DFT results

Crystal & Space group & Case & Method & Remark & Result \\
\hline
TiC & Fm-3m & slip by 1/2[1-10] on (110) & LDA on r2SCAN geometries & not checked against measurements & unstable stacking fault energy (relaxed only along the normal) 2760 mJ/m² \\
Al1 N1 & P63mc, no. 186 & hexagonal wurtzite, compressive loading parallel to [0001], cell otherwise free to deform & r2SCAN & - & transverse strain (along [2-1-10], at 0.8% compressive strain) 0.2 %; transverse strain (along [2-1-10], at 2% compressive strain) 0.4 %; transverse strain (along [2-1-10], at 4% compressive strain) 0.9 %; transverse strain (along [2-1-10], at 6% compressive strain) 1.5 %; transverse strain (along [2-1-10], at 8% compressive strain) 2.1 %; transverse strain (along [2-1-10], at 8.6% compressive strain) 2.4 % \\
the gas-phase dissociative ionization e⁻ + Mg(OH)(OiPr) → Mg(OiPr)⁺ (rearranged) + OH + 2 e⁻ & - & - & PBE0-D3(BJ)//ωB97X-D3(BJ) & not checked against measurements & thermochemical threshold energy at 0 K 11.53 eV \\
amorphous Al2O3 with 7.2 OH per nm² & - & reaction Ru(PhEt)(Et-chd) → Ru(PhEt)* + Et-chd (Ru(PhEt)(Et-chd) = (1-ethyl-1,4-cyclohexadiene)(ethylbenzene)ruthenium), 1.11 nm² cell, gas at 10 Pa & transition-state theory on r2SCAN+rVV10 & this method missed its lab check on sticking probabilities; a lower path may exist; an upper limit; from a constrained structure, not a true saddle; one patch of a glass that a learned potential made; the slab has a lower form; with estimated vibrations & log10 of the net rate per site in s⁻¹, ignoring competing reactions (150 °C) -19.9; log10 of the net rate per site in s⁻¹, ignoring competing reactions (250 °C) -16.3; log10 of the net rate per site in s⁻¹, ignoring competing reactions (350 °C) -13.9; log10 of the net rate per site in s⁻¹, ignoring competing reactions (450 °C) -12.3 \\
180° domain wall on (100) in polar orthorhombic (Pca21) HfO2 & - & with the tetragonal pattern kept and the polar layers in register & LDA on r2SCAN+rVV10 geometries & not checked against measurements & wall energy 266.5 mJ/m²; barrier for the whole wall to move one step (with oxygen crossing the cation plane) 918.3 mJ/m² \\
low-density amorphous InGaZnO4 (5.24 g/cm³) & - & O atom (neighbours Zn at 1.97 Å (which has 5 O), In at 2.06 Å (5 O), In at 2.06 Å (5 O)), undefected host, quenched structure no. 2, broadening width 1 eV, energies corrected to reproduce the experimental peak in ZnO & r2SCAN with half a core hole & not checked against measurements; a learned potential made the glass & peak cross-section of the O K-edge absorption (1st of 5 peaks) 0.81 Mb; peak cross-section of the O K-edge absorption (2nd of 5 peaks) 0.89 Mb; peak cross-section of the O K-edge absorption (3rd of 5 peaks) 0.84 Mb; peak cross-section of the O K-edge absorption (4th of 5 peaks) 0.44 Mb; peak cross-section of the O K-edge absorption (5th of 5 peaks) 0.45 Mb \\
solid In(iPr-amd)2Cl & - & molecular crystal, sp. gr. C2/c, Z(primitive) = 2 & rev-vdW-DF2 & - & density 1.431 g/cm³; lattice constant along the unique axis 13.029 Å; lowest optical phonon wavenumber at Γ 27 cm-1 \\
PF3/Ru(0001) & - & simulation cell of 1.02 nm² in the surface plane & RPBE//rev-vdW-DF2 & - & mean adsorption energy per adsorbate (negative if bound) (1.0 per nm²) -1.21 eV; mean adsorption energy per adsorbate (negative if bound) (2.0 per nm²) -1.19 eV; mean adsorption energy per adsorbate (negative if bound) (2.9 per nm²) -1.18 eV; mean adsorption energy per adsorbate (negative if bound) (3.9 per nm²) -1.15 eV; mean adsorption energy per adsorbate (negative if bound) (4.9 per nm²) -0.84 eV; mean adsorption energy per adsorbate (negative if bound) (5.9 per nm²) -0.47 eV \\
vacant O site near the boundary between non-crystalline Al2O3 and non-crystalline SiO2 & - & at a depth of 2.6 Å in amorphous Al2O3 from interface 1, 3-fold coordinated by Al & HSE06 & one site in one model & net spin moment (charge state +1) 1 μB; shortest distance across the vacancy, Al-Al (charge state +1) 3.08 Å; largest Hirshfeld spin of one atom, on Al (charge state +1) 0.56 μB \\
the gas-phase dissociation TiCl4(CO)⁻ → TiCl3(CO)⁻ + Cl & - & - & ωB97M-V//ωB97X-D3(BJ) & not checked against measurements & dissociation energy at 0 K 3.62 eV \\
thermal ALD, film: WSi2, starting surface: tetragonal WSi2(112), Si-terminated, pulse sequence: WF6, Si2H6 & - & doses: 10 Pa for 2 s then 100 Pa for 10 s, with 5 s purges & a mean-field microkinetic model on rev-vdW-DF2 (worse than guessing on published processes) & this model missed its lab check; some by-products' volatility is assumed; saturation is unsure, as dense layers rebuild the surface; self-limited growth; the amount may depend on the film's assumed reach & net Si growth per cycle (400 °C) 25 atoms/nm²; net W growth per cycle (400 °C) 13 atoms/nm² \\
the gas-phase dissociation CF2Cl2⁺ → CF2Cl + Cl⁺ & - & - & ωB97M-V//ωB97X-D3(BJ) & not checked against measurements & dissociation energy at 0 K 4.90 eV \\
gaseous SiHFClI⁺ & - & doublet, cation of: chlorofluoroiodosilane & ωB97X-D3(BJ) & - & Cl-Si-I angle 96 degrees; F-Si-H angle 114 degrees; F-Si-I angle 103 degrees; H-Si-I angle 107 degrees \\
chlorine-covered silicon (001)-2×1 surface containing rebonded SB steps & - & reaction Ge2H6(g) + Cl* → GeH3* + GeH3Cl(g) (exchange with a surface group; the two bonds swap partners) at a surface Si atom that is rebonded to a step, 4.73 nm² slab cell & r2SCAN+rVV10 & not checked against measurements; other bonds change too; the product isn't quite the equation's & reaction energy (from the separated reactants to the separated products) 1.46 eV; reaction energy (from the separated reactants to the adsorbed products, before desorption) 1.24 eV; desorption energy of the gaseous product 0.22 eV \\
free pair of neutral sulfur and krypton atoms & - & lowest-energy electronic solution found, vs. two non-interacting atoms & scalar-relativistic CCSD(T) & not checked against measurements & interaction energy (2.6 Å apart) 0.614 eV; interaction energy (2.8 Å apart) 0.303 eV; interaction energy (3 Å apart) 0.140 eV; interaction energy (3.25 Å apart) 0.042 eV \\
amorphous TiO2 film surface with an areal OH density of 4.1/nm² & - & reaction HfCp2Me2 → Hf(C5H5)2Me* + Me* (HfCp2Me2 = bis(cyclopentadienyl)dimethylhafnium), 1.46 nm² supercell, gas pressure 10 Pa & transition-state theory on optB88-vdW//r2SCAN+rVV10 & r2SCAN+rVV10 missed its lab check on sticking probabilities; a lower path may exist; one patch of a glass that a learned potential made; the product can fall back, so it assumes a further step that takes 1 s; with estimated vibrations & log10 of the net rate per site in s⁻¹, ignoring competing reactions (150 °C) 2.1; log10 of the net rate per site in s⁻¹, ignoring competing reactions (250 °C) -1.0; log10 of the net rate per site in s⁻¹, ignoring competing reactions (350 °C) -3.5; log10 of the net rate per site in s⁻¹, ignoring competing reactions (450 °C) -5.2 \\